Calculated properties

compound & space group & method & result \\
\hline
Hg3 In1 Na2 & P$\bar{6}$m2 & r2SCAN+rVV10 & density 8.95 g/cm³; energy above competing phases -3 meV/atom; cohesive energy 1.45 eV/atom; states at Fermi level 0.28 per eV per atom \\
Al5 B1 W3 & Cmcm & r2SCAN & density 9.24 g/cm³; energy above competing phases 130 meV/atom; cohesive energy 5.45 eV/atom; states at Fermi level 0.60 per eV per atom \\
Ba2 Sb3 Sr3 & P6$_3$/mcm & r2SCAN+rVV10 & density 4.79 g/cm³; energy above competing phases 20 meV/atom; cohesive energy 3.55 eV/atom; states at Fermi level 0.13 per eV per atom \\
Cu2 O10 Se3 & P1 & r2SCAN+U+rVV10 & density 4.20 g/cm³; energy above competing phases 67 meV/atom \\
Cu2 N1 Sc3 Zn1 & Fd$\bar{3}$m & PBEsol & density 5.62 g/cm³; energy above competing phases 6 meV/atom; states at Fermi level 0.81 per eV per atom \\
MgMn2O4 & I41/amd & r2SCAN & density 4.33 g/cm³; energy above competing phases -4 meV/atom; cohesive energy 5.15 eV/atom \\
Ta2MoPb & P4/nmm & r2SCAN & density 13.39 g/cm³; energy above competing phases 168 meV/atom; cohesive energy 6.04 eV/atom; states at Fermi level 0.80 per eV per atom \\
Ag1 Al1 Cd2 S4 & I$\bar{4}$2m & r2SCAN & density 4.35 g/cm³; energy above competing phases 0 meV/atom; cohesive energy 3.41 eV/atom \\